First-principles data

PW91 gives hexagonal InFeO3 a formation energy of -1.45 eV/atom.
DFT-PBE gives Pb3HfZr2O9 [Cmmm] (remark: doubtful: it includes the strain energy of another functional's geometry) a formation energy of -2.51 eV/atom.
SevenNet-l3i5 (machine-learned potential) predicts that Mg3ZnO4 [I4/mmm] has a formation energy of -2.36 eV/atom.
DFT-r2SCAN predicts that YGa2AlN4 [R3m] has a formation energy of -0.77 eV/atom.
PET-OMAD-S (machine-learned potential) predicts that Nb5CN4 [R-3m] has a formation energy of -1.09 eV/atom.
DFT-PBEsol predicts that Hg2ZnTe3 [P3m1] has a formation energy of -0.21 eV/atom.
PET-OMat-S+D3(BJ) (machine-learned potential) gives In3GaSe2S2 [P3m1] a formation energy of -0.55 eV/atom.
PET-OMAD-S (machine-learned potential) gives Lu2In3Al3 [Pmm2] a formation energy of -0.34 eV/atom.
r2SCAN+D4 predicts that 4H-SiC (input structure: variant 2 in space group P63mc) (remark: doubtful: it includes the strain energy of another functional's geometry) has a formation energy of -0.38 eV/atom. In the lab, SiC (P63mc) shows a formation enthalpy of -66.6 kJ/mol, or -0.345 eV/atom (4H).
LAK gives Y2TaNbO8 [C2] (remark: doubtful: it includes the strain energy of another functional's geometry) a formation energy of -3.56 eV/atom.
PET-OMat-S (machine-learned potential) predicts that Ag3Cu3Sn2 [Pmm2] has a formation energy of 0.05 eV/atom.
SevenNet-0 (machine-learned potential) predicts that SrSnO3 [Imma] has a formation energy of -2.26 eV/atom.
MACE-MPA-0 (machine-learned potential) predicts that KRbSeBr6 [P42/mmc] has a formation energy of -1.07 eV/atom.
r2SCAN+D3(BJ) gives Al2TeSe [R3m] (remark: doubtful: it includes the strain energy of another functional's geometry) a formation energy of -0.59 eV/atom.
DFT (LDA) predicts that HgCdS2 [P3m1] has a formation energy of -0.60 eV/atom.
DFT-PBEsol gives Sn4SiGe3N8 [P1] (remark: doubtful: it includes the strain energy of another functional's geometry) a formation energy of -0.21 eV/atom.
PET-OMat-S (machine-learned potential) gives HgMgSe2 [P3m1] a formation energy of -0.71 eV/atom.
DFT-PBE gives Ti4Pt3PdSi8 [Pm] a formation energy of -0.49 eV/atom.
DFT-PBEsol gives VGaP [P-62m] a formation energy of -0.29 eV/atom.
PBE+D3(BJ) predicts that TaTe2 [P63/mmc] has a formation energy of -0.31 eV/atom.
PET-MAD-S 1.6 (machine-learned potential) predicts that Cd2ZnF6 [Immm] has a formation energy of -2.49 eV/atom.
PBEsol+D3(BJ) predicts that AgInPBr [P2/m] (remark: doubtful: it includes the strain energy of another functional's geometry) has a formation energy of -0.21 eV/atom.
WC predicts that Nb6AlSiC4 [P-6m2] has a formation energy of -0.66 eV/atom.
SevenNet-l3i5 (machine-learned potential) predicts that Li2SrTaNbO7 [Cmcm] has a formation energy of -2.71 eV/atom.